compound & symmetry & case & functional & remark & result & measured \\
\hline
BaCo2GeSi & I4mm & (001) surface, no spin & r2SCAN meta-GGA & - & specific surface energy 0.88 J m-2 & - \\
IrTeI & Pmmn & - & r2SCAN+rVV10 & - & formation enthalpy -0.22 eV/atom & - \\
copper–zirconium alloy (Zr content: 0.15%, grain size: 200 nm, boundary type: Σ5(310)) & - & - & PBE activation and segregation energies in a Korhonen-type stress, solute and void model & - & log10 of the time-to-failure (TTF) in h 6.40 & - \\
GaN grown in a hydrogen ambient (10^0 bar, 920 °C, anion share 1) with Mg at a doping level of 10^15 cm⁻³ & - & - & VASP (PBEsol with hybrid band edges) & hydrogen from H2 or its compound with the anion, whichever gives it the lower chemical potential & acceptor level above the valence band maximum 0.529 eV & - \\
CoNiGe2 & Pmn21 & (101) surface & PET-MAD (on structures that it relaxed, not DFT) & - & MLIP activation barrier E$_a$ for H$_2$ dissociation from the gas phase at MLIP-optimized geometries 0.03 eV; MLIP activation barrier E$_a$ for dissociation of adsorbed H$_2$ at MLIP-optimized geometries 0.12 eV & - \\
KBaPt$_4$ (100) & F$\bar{4}$3m & - & r2SCAN+rVV10 & - & specific surface energy 1.36 J m-2 & - \\
10^20.11 cm⁻³ Na-doped SnS from growth at 600 °C and anion share 0.3 & - & - & VASP (PBEsol with hybrid band edges) & - & log10 hole carrier concentration (cm-3) 20.10; acceptor level above the valence band maximum 0.00140 eV; log10 of the compensating charge density in cm⁻³ 18.09; log10 of the solid solubility limit in atoms/cm³ 20.18; supersaturation expressed as a chemical potential difference -0.0295 eV & - \\
crystalline PtSn$_2$ (C$_1$) at Sn-richness level 1 & - & - & Quantum ESPRESSO (PBE, unrelaxed) & - & percentage of exposed {100} facets 62.7 %; mean work function 4.26 eV & - \\
KZr$_2$Se$_4$ & P2/m & - & DFT (PBE) & - & theoretical VBM–CBM gap 0.00 eV & - \\
Cs$_2$SeS & Pmc2$_1$ & - & r2SCAN+rVV10 & - & calculated density 4.40 g/cm^3; cohesive energy of the solid 2.98 eV/atom & - \\
BaGa4 & I4/mmm & (101) surface & DFT (PBE) & - & specific surface energy 0.74 J m-2 & - \\
3R-WSe2 & R3m & - & optB86b-vdW & - & formation enthalpy -0.55 eV/atom & WSe2 (P63/mmc): formation enthalpy = -185.3 kJ/mol, or -0.6402 eV/atom (298 K) \\
BaPbTe$_2$ (10$\bar{1}$1) & R$\bar{3}$m & - & r2SCAN+rVV10 & - & specific surface energy 0.46 J m-2 & - \\
Ac$_3$PtGe$_2$ (201) & Pnma & - & r2SCAN meta-GGA & - & specific surface energy 0.83 J m-2 & - \\
Sb-doped Si(001) with −2.5% applied strain in Br ambient (Δμ_Br = −0.47 eV) & - & - & r2SCAN meta-GGA & - & surface energy γ 0.844 J m-2; potential for clearing -1.02 eV; average surface stress σ$_s$ 0.000221 N/m; distance in chemical potential to a phase boundary 0.53 eV; ΔE$_{seg}$ -1.85 eV & - \\
Na$_4$MgHgF$_8$ & P2/m & gap: G0W0 & the Bethe-Salpeter equation (on r2SCAN's bands, from G0W0's gap) & - & theoretical energy of the lowest optically active exciton (with E$_g$ from G0W0) 5.35 eV & - \\